Simulation summary

| Formula | Symmetry | Method | Mixing energy relative to SrAlNbO5 and BaAlNbO5 in the C2/c structure [meV atom⁻¹] |
|---|---|---|---|
| BaSrAl2Nb2O10 | C2 | DFT-PBEsol | -0.998 |